DFT results

orthorhombic MoVN<sub>2</sub> (space group Pmm2) | PET-OMat-S (machine-learned potential) | minimum optical phonon frequency ω<sub>min</sub> at the Γ point (imaginary modes negative) 224.1 1/cm
Sc5Y2N7 (space group C2/m) | MACE-MPA-0 (machine-learned potential) | minimum optical phonon frequency ω<sub>min</sub> at the Γ point (imaginary modes negative) 133.4 1/cm
RbPbBr3 (space group Pm-3m), at 2 GPa | PET-OMat-S (machine-learned potential) | minimum optical phonon frequency ω<sub>min</sub> at the Γ point (imaginary modes negative) -28.56 1/cm
hexagonal yttrium oxide (space group P-3m1), +3% biaxial strain in the (11-20) plane, other dimensions held | DFT (PBEsol) | minimum optical phonon frequency ω<sub>min</sub> at the Γ point (imaginary modes negative) 127.5 1/cm | mean electronic dielectric constant ε<sub>∞</sub> 4.474 [experimental value: unstrained Y2O3 (Ia-3): electronic permittivity = 3.72 (square of refractive index)]
ScIn3O6 (space group R3) | DFT (PBE) | minimum optical phonon frequency ω<sub>min</sub> at the Γ point (imaginary modes negative) 124.2 1/cm
orthorhombic TiCoGe<sub>2</sub> (space group Pmn2<sub>1</sub>) | PET-OMat-S (machine-learned potential) | minimum optical phonon frequency ω<sub>min</sub> at the Γ point (imaginary modes negative) 75.05 1/cm
hexagonal AlBNSb (space group P-6m2) | vdW-DF-cx | minimum optical phonon frequency ω<sub>min</sub> at the Γ point (imaginary modes negative) -279.5 1/cm
NbWHf2Ge8 (space group Pmmm) | PET-OMAD-S (machine-learned potential) | minimum optical phonon frequency ω<sub>min</sub> at the Γ point (imaginary modes negative) 92.88 1/cm
monoclinic ordered Ge<sub>0.5</sub>Si<sub>0.5</sub>O<sub>2</sub> (space group P2<sub>1</sub>), -1% biaxial strain in the (001) plane | PET-OMat-S (machine-learned potential) | minimum optical phonon frequency ω<sub>min</sub> at the Γ point (imaginary modes negative) 72.20 1/cm
SnSiO4 (space group Cmmm), +3% biaxial strain in the (001) plane, other dimensions held | PBE+D3 | minimum optical phonon frequency ω<sub>min</sub> at the Γ point (imaginary modes negative) 143.9 1/cm
orthorhombic P (phosphorus) (space group Cmce), +2.4% biaxial strain in the (010) plane, other dimensions held | PBE+D3(BJ) | minimum optical phonon frequency ω<sub>min</sub> at the Γ point (imaginary modes negative) 103.2 1/cm
orthorhombic TiSnSi<sub>2</sub>O<sub>8</sub> (space group Immm) | DFT (PBE) | minimum optical phonon frequency ω<sub>min</sub> at the Γ point (imaginary modes negative) 122.1 1/cm
tetragonal ordered Zn<sub>0.5</sub>Hg<sub>0.5</sub>La<sub>2</sub>Se<sub>4</sub> (space group I-4) | PET-MAD-S 1.6 (machine-learned potential) | minimum optical phonon frequency ω<sub>min</sub> at the Γ point (imaginary modes negative) 14.41 1/cm
orthorhombic ordered AlP<sub>0.25</sub>Sb<sub>0.75</sub> (space group Pmm2), +2% biaxial strain in the (001) plane | DFT (PBEsol) | minimum optical phonon frequency ω<sub>min</sub> at the Γ point (imaginary modes negative) 59.88 1/cm
cubic ordered ZnTe<sub>0.75</sub>Se<sub>0.25</sub> (space group P-43m) | DFT-LDA | minimum optical phonon frequency ω<sub>min</sub> at the Γ point (imaginary modes negative) 56.74 1/cm
trigonal ordered In<sub>0.5</sub>Ga<sub>0.5</sub>S (space group P-3m1), -1.5% biaxial strain in the (0001) plane | PBE+D3(BJ) | minimum optical phonon frequency ω<sub>min</sub> at the Γ point (imaginary modes negative) 22.75 1/cm | mean electronic dielectric constant ε<sub>∞</sub> 6.793 | n<sub>∞</sub> (orientational average) 2.606
trigonal SrSi<sub>2</sub> (strontium disilicide) (space group P-3m1) | MACE-MPA-0 (machine-learned potential) | minimum optical phonon frequency ω<sub>min</sub> at the Γ point (imaginary modes negative) 158.6 1/cm
cubic KNbH<sub>3</sub> (space group Pm-3m), +2% biaxial strain in the (111) plane | DFT (PBE) | minimum optical phonon frequency ω<sub>min</sub> at the Γ point (imaginary modes negative) 164.4 1/cm
orthorhombic Fe<sub>3</sub>Co<sub>5</sub> (space group Amm2) | SevenNet-l3i5 (machine-learned potential) | minimum optical phonon frequency ω<sub>min</sub> at the Γ point (imaginary modes negative) 91.08 1/cm
alpha-As2Te3 (space group C2/m) | r2SCAN+D3(BJ) | minimum optical phonon frequency ω<sub>min</sub> at the Γ point (imaginary modes negative) 38.24 1/cm
CSi3 (space group P3m1) | GFN1-xTB (tight binding) | minimum optical phonon frequency ω<sub>min</sub> at the Γ point (imaginary modes negative) 126.0 1/cm
rhombohedral LiAgCl<sub>2</sub> (space group R-3m) | PET-MAD-S 1.6 (machine-learned potential) | minimum optical phonon frequency ω<sub>min</sub> at the Γ point (imaginary modes negative) 83.95 1/cm
trigonal Pb<sub>3</sub>ZrTi<sub>2</sub>S<sub>9</sub> (space group P-3m1) | MACE-MPA-0 (machine-learned potential) | minimum optical phonon frequency ω<sub>min</sub> at the Γ point (imaginary modes negative) -126.1 1/cm
hexagonal MoZrN<sub>2</sub> (space group P-6m2) | DFT (PBE) | minimum optical phonon frequency ω<sub>min</sub> at the Γ point (imaginary modes negative) 123.9 1/cm